CsCo3O6 [C2] / r2SCAN+U / theoretical band gap 1.7 eV
UPt2B [P6222] / PBE / density 15.75 g/cm³ / energy above competing phases 152 meV/atom / cohesive energy 6.42 eV/atom / states at Fermi level 1.58 per eV per atom